We ran r²SCAN on Al2Pt (Fm-3m, no. 225) (cubic fluorite, compressed along [110] with the remaining strain components free to relax) (remark: not checked against measurements; in r2SCAN an instability sets in before the peak) and found that its ideal compressive strength σ_c (first local maximum in true stress) is 4.06 GPa, its compressive engineering strain at peak stress is 7 % and its ideal strength normalized by Young's modulus is 0.033.